Formula, Space group, Theory, Remark, E_f [eV/atom]
Ag4Hg2SiGeSe4Te4, "C2, monoclinic", PBEsol, -, -0.12
NaSr2Pb2B3N6, "Fmmm, orthorhombic", SevenNet-l3i5 (machine-learned potential), -, -0.64
Ru2MoCrN4, "P-6m2, hexagonal", HSE06, -, 0.27
Sr2Pt3Ag4, "Fmmm, orthorhombic", HSE06, -, -0.47
NpCuPO, "P4/nmm, tetragonal", PBEsol, -, -1.50
VSnS2Se2, "C2/m, monoclinic", r2SCAN+rVV10, -, -0.66
Ni5TlP, "P4/mmm, tetragonal", PBEsol, -, -0.22
NiPdAu2In, P3m1, HSE06, -, -0.09
Mg2LaZnP3, P63/mmc, HSE06, -, -0.96
PdCuAuIn, "Pmmm, orthorhombic", rev-vdW-DF2, -, -0.25
Fe8PtNi, "P3m1, trigonal", rMS-RPBEl, doubtful: it includes the strain energy of another functional's geometry, 0.11
Ti8Co3Cu5, "P4mm, tetragonal", PBEsol, -, -0.15